First-principles data

When ZnScAlO$_4$ (Imma) is calculated with GGA-PBEsol, the min. optical phonon freq. at Γ (imag. as negative) is 129.3 cm⁻¹, the mean electronic dielectric constant ε$_∞$ is 4.091 and the orientationally averaged refractive index in the long-wavelength limit is 2.023.
When Li$_2$Cu (R3m) is calculated with PET-OMAD-S (machine-learned potential), the min. optical phonon freq. at Γ (imag. as negative) is 113.7 cm⁻¹.
We ran SevenNet-0 (machine-learned potential) on HgTaO$_3$ (Pm$\bar{3}$m) and found that its min. optical phonon freq. at Γ (imag. as negative) is -112.3 cm⁻¹.
When KScSn$_2$O$_6$ (Amm2) is calculated with MACE-MPA-0 (machine-learned potential), the min. optical phonon freq. at Γ (imag. as negative) is 57.39 cm⁻¹.
When ordered Mg$_{0.25}$Zn$_{0.75}$O (P3m1) (-1% biaxial strain parallel to (0001)) is calculated with GGA-PBEsol, the min. optical phonon freq. at Γ (imag. as negative) is 75.51 cm⁻¹.
We ran GGA-PBE on AlB2-type ScB2 (P6/mmm) (-1.5% uniaxial strain along [1-100]) and found that its min. optical phonon freq. at Γ (imag. as negative) is 414.0 cm⁻¹.
When ordered Hf$_{0.5}$Ti$_{0.5}$O$_2$ (Pc) is calculated with PET-OMat-S (machine-learned potential), the min. optical phonon freq. at Γ (imag. as negative) is 120.8 cm⁻¹.
We ran PET-OMat-S (machine-learned potential) on TaVMoO$_8$ (Cm) and found that its min. optical phonon freq. at Γ (imag. as negative) is -205.7 cm⁻¹.
When an ultrathin sheet of ZrTe$_2$ (uniaxial strain of -0.5% parallel to the shortest primitive vector) is calculated with GGA-PBE, the min. optical phonon freq. at Γ (imag. as negative) is 94.80 cm⁻¹.
When rock-salt ZrN (Fm$\bar{3}$m) (+4.5% biaxial strain parallel to (110)) is calculated with RPBE, the min. optical phonon freq. at Γ (imag. as negative) is 348.1 cm⁻¹.
When wurtzite GaN (P63mc) (at 2.5 GPa) is calculated with GGA-PBE, the min. optical phonon freq. at Γ (imag. as negative) is 137.0 cm⁻¹.
We ran MACE-MPA-0 (machine-learned potential) on Ag$_5$CuSn$_2$ (Pmm2) and found that its min. optical phonon freq. at Γ (imag. as negative) is 46.33 cm⁻¹.
We ran GGA-PBEsol on anatase-type SnO$_2$ (I4$_1$/amd) (-1% uniaxial deformation along [110]) and found that its min. optical phonon freq. at Γ (imag. as negative) is 144.7 cm⁻¹, its mean electronic dielectric constant ε$_∞$ is 4.175 and its orientationally averaged refractive index in the long-wavelength limit is 2.043. Experimentally, unstrained SnO2 (P42/mnm) has a refractive index of 2 (at 589 nm). Experimentally, unstrained SnO2 (rutile, P42/mnm) has an electronic permittivity of 3.92 (low temperature).
We ran BLYP+D3 on ordered Cd$_{0.5}$Mg$_{0.5}$Cl$_2$ (C2/m) and found that its min. optical phonon freq. at Γ (imag. as negative) is 71.26 cm⁻¹.
When SnHfO4 (Cmmm) (on the lattice of SnGeO4) is calculated with GGA-PBEsol, the min. optical phonon freq. at Γ (imag. as negative) is -153.8 cm⁻¹ and the mean electronic dielectric constant ε$_∞$ is 4.273.
We ran PET-MAD-S 1.6 (machine-learned potential) on rutile GeO2 (P42/mnm) (at 3 GPa) and found that its min. optical phonon freq. at Γ (imag. as negative) is 165.3 cm⁻¹.